compound & theory & fine-structure parameter D [MHz] & rhombic zero-field splitting parameter E [MHz] & Fermi contact hyperfine coupling a of ¹³C at C1 [MHz] & ¹³C hyperfine dipole–dipole term b at the C1 position [MHz] \\
\hline
VV⁰ in strained 3C-SiC (3 side Sn atoms, ε = (+0.4, −2, −2)%) & PBE (216 sites) & 1374 & 7.51 & 99.7 & 19.6 \\